DFT results

| Crystal | Space group | System | Method | Result |
|---|---|---|---|---|
| Yb3AuIn3Ge2 | P-62m | (10-10) surface, 18.9 Å film | PET-OMat-S (machine-learned potential) | surface energy σ 0.68 J m⁻² |
| HfCuZn | P31m | - | BEEF-vdW | electronic density of states near the Fermi level (within about 0.4 eV) 0.658 states/eV per atom |